Calculated properties

formula	case	theory	remark	decadic logarithm of the barrier-crossing frequency per vacant site in s⁻¹ from the gas at 1 Torr and 250 °C	decadic logarithm of the barrier-crossing frequency per vacant site in s⁻¹ from the gas at 1 Torr and 600 °C	log10 k (k in s⁻¹, reaction from the adsorbed state, 25 °C)	log10 k (k in s⁻¹, reaction from the adsorbed state, 250 °C)	log10 k (k in s⁻¹, reaction from the adsorbed state, 600 °C)
β-Si3N4(10-10) with 4.5 NH2 and 4.5 NH per nm²	etch step (*N)2SiF2 + HF(g) → (*N)SiF3 + *NH (HF breaking the Si-N back bond, with a neighbouring group of the surface as the proton's relay; once the site has reacted with 1 HF), 1.32 nm² cell	transition-state theory on r²SCAN+rVV10	this method missed its lab check on barriers	-2.6	-0.4	-12.0	-1.5	4.2